Simulation summary

oxygen adsorbed on Cu(111) strained by +3% was studied in the mean of r2SCAN and BEEF-vdW, where its adsorption energy of oxygen at a coverage of 1/4 ML equals -1.69 eV, its O adsorption energy (θ = 1/4 → 1/2 ML) equals -0.477 eV, its differential O adsorption energy from 1/2 to 1 ML equals 1.13 eV, its Φ(1/4 ML) − Φ(clean) equals 1 eV, its vertical vibrational frequency of oxygen at a coverage of 1/4 monolayer equals 427 1/cm and its energy change ΔE for reversing the order of the top two layers beneath an oxygen adlayer equals 0.00 eV/atom.
Within the mean of r2SCAN and BEEF-vdW, O_ads on Mo(110) (O2 dose 3 L, dosing temperature 350 K) is found to have an adsorption energy of the last O atoms added of -3.96 eV and an average adsorption energy E_ads per oxygen adatom of -4.19 eV.
a (10-11) grain boundary in Ru with vacancies at both the loose site and the tight site in a 2-fold supercell was studied in PET-MAD (a learned potential), where its energy of segregation per defect equals 0.0214 eV, its grain-boundary energy γGB equals 3.16 J/m^2 and its GB expansion eGB equals 0.687 Å.
B_Si at the a-Ti0.50Si0.50/Si contact (plane 4, site 1, 4 Si neighbours, sample 23) was studied in HSE06 + SOC, where its ΔE_seg (bulk reference) equals -0.691 eV and its ΦBn shift equals 0.744 eV.
C hopping along Ge(for Si⁰)-Si³⁺-O at a Si(110)/SiO2 interface, model A (entry 7: Si-Si 2.34 Å, Si-O-Si 131°) at -0.1% strain was studied in PET-MAD (a learned potential), where its formation energy E_f relative to the atom in bulk crystalline Si equals 1.15 eV and its reaction energy of the hop equals 3.31 eV.
S_Ge at the a-Ti0.50Ge0.50/Ge contact (plane 2, site 2, 4 Ge neighbours, sample 1) was studied in a tunnelling model on r2SCAN (VASP, relaxed), where its log10(ρc [Ω·cm²]) equals -9.57.
Ga migration along the Si³⁺–O–Si⁴⁺ bridge at the Si(001)/SiO2 interface (model B, across site 2, ∠Si–O–Si = 125°) under +4.0% strain was studied in HSE06, where its formation energy E_f relative to the atom in bulk crystalline Si equals 2.36 eV and its reaction energy of the hop equals -0.290 eV.
Within PET-MAD (a learned potential, unrelaxed), Si-site In at the junction of amorphous Hf0.50Si0.50 with Si (sample no. 4, layer 1, site no. 1, local environment: 1 Hf, 4 Si) is found to have a ΔE_seg (bulk reference) of -0.684 eV.
Within PET-MAD (a learned potential), a Σ19(116) grain boundary in Ir, second form, with its roomy atom taken out and its tight atom taken out is found to have an energy of segregation per defect of -1.03 eV, a grain-boundary energy γGB of 2.04 J/m^2 and a GB expansion eGB of 0.611 Å.
P for Si in plane 3 (site 1, with 4 Si as neighbours) at a contact of amorphous Ti0.33Si0.67 on Si, sample 4 was studied in PET-MAD (a learned potential, unrelaxed), where its ΔE_seg (bulk reference) equals -0.267 eV.
Within ωB97M-V (Psi4, def2-TZVPD, basis: def2-QZVPPD, spin orbit: True), the oxidative addition of the H3Si–I bond to SnHCl is found to have a complex binding energy of 40.54 kJ/mol and a reaction energy E_rxn of -81.73 kJ/mol.
P for Ge in plane 3 (site 4, with 4 Si as neighbours) at a contact of amorphous Ti0.50(Si,Ge)0.50 on Si0.5Ge0.5, sample 2 was studied in r2SCAN (VASP, relaxed), where its ΔE_seg (bulk reference) equals -0.0953 eV, its ΦBn shift equals -0.242 eV and its volume change on adding the dopant equals -0.0602 Å3.
oxygen adsorbed on V(110) strained by -2% was studied in the mean of r2SCAN and BEEF-vdW, where its adsorption energy of oxygen at a coverage of 1/4 ML equals -5.08 eV, its O adsorption energy (θ = 1/4 → 1/2 ML) equals -4.40 eV, its differential O adsorption energy from 1/2 to 1 ML equals -3.33 eV, its Φ(1/4 ML) − Φ(clean) equals -0.21 eV, its vertical vibrational frequency of oxygen at a coverage of 1/4 monolayer equals 507 1/cm and its energy change ΔE for reversing the order of the top two layers beneath an oxygen adlayer equals 0.00 eV/atom.
Within the mean of r2SCAN and BEEF-vdW, O_ads on Pt(111) (O2 dose 100 L, dosing temperature 300 K) (remark: a saddle wasn't confirmed) is found to have an adsorption energy of the last O atoms added of -1.08 eV and an average adsorption energy E_ads per oxygen adatom of -1.08 eV.
Within BEEF-vdW (Quantum ESPRESSO), O2 on Os(1 ML)/Ru(0001) with 3/4 ML O* is found to have an activation energy for O2 dissociation of 0.73 eV and an E_ads(O2, dissociative) of -2.59 eV.
Within HSE06 (VASP), O2 on W(110), with oxygen at 3/4 ML is found to have an activation energy for O2 dissociation of 0.14 eV, an E_ads(O2, dissociative) of -7.18 eV and a work function of the surface before the arrival of O2 of 6.03 eV.
Al for Si in the film (site 11, with 7 Ti and 3 Si as neighbours) at a contact of amorphous Ti0.50(Si,Ge)0.50 on Si0.5Ge0.5, wide sample 3 was studied in a tunnelling model on HSE06 (our DFT code, unrelaxed), where its log10(ρc [Ω·cm²]) equals -8.88.
P_Si at the a-Co0.50Si0.50/Si contact (plane 4, site 1, 4 Si neighbours, sample 3) was studied in a tunnelling model on HSE06 + SOC, where its log10(ρc [Ω·cm²]) equals -9.45.
Within HSE06 + SOC, interstitial Se in the amorphous film of an a-Ti0.50Si0.50/Si contact (site 2, 3 Ti and 7 Si neighbors, wide sample 2) is found to have a ΔE_seg (bulk reference) of -2.36 eV and a ΦBn shift of -0.0317 eV.
oxygen on Os(0001) at -1% strain was studied in the mean of r2SCAN and BEEF-vdW, where its adsorption energy of oxygen at a coverage of 1/4 ML equals -2.47 eV, its Φ(1/4 ML) − Φ(clean) equals 0.02 eV and its energy change ΔE for reversing the order of the top two layers beneath an oxygen adlayer equals 0.00 eV/atom.
Within PET-MAD (a learned potential), a Σ13(320) grain boundary in Mo with C in hole 1 and C in hole 2 is found to have an energy of segregation per defect of -1.78 eV, a grain-boundary energy γGB of 0.0921 J/m^2 and a GB expansion eGB of 0.337 Å.
Within OrbMol (a learned potential, on PBE0 structures), the oxidative addition of the H3Si–SiH3 bond to AlH is found to have a reaction energy E_rxn of -96.65 kJ/mol.
Within a tunnelling model on HSE06 + SOC, an amorphous Ti0.50(Si,Ge)0.50 contact to Si0.5Ge0.5 (sample 13) with one Ge atom in the film (site 1, coordinated to 5 Ti and 1 Ge) replaced by Ga is found to have a log10(ρc [Ω·cm²]) of -8.70.
Within LDA (Quantum ESPRESSO, on a learned potential's structure), a Σ9(221) grain boundary in Cu with C in hole 1 and C for its roomy atom and S for its tight atom is found to have an energy of segregation per defect of -1.07 eV and a grain-boundary energy γGB of -1.83 J/m^2.